Computed values

1. Pt2Co4Ni3IrAl10 [Cm]: MACE-MPA-0 (machine-learned potential) (remark: doubtful) ΔE_mix vs. R3m PtCo2Ni2Al5 and R3m PtCo2Ir2Al5 4.887 meV per atom
2. Pt2Co4NiIr3Al10 [Cm, no. 8]: GGA-PBEsol (remark: doubtful: the cell and its end members may not have kept one structure) ΔE_mix vs. R3m PtCo2Ni2Al5 and R3m PtCo2Ir2Al5 6.863 meV per atom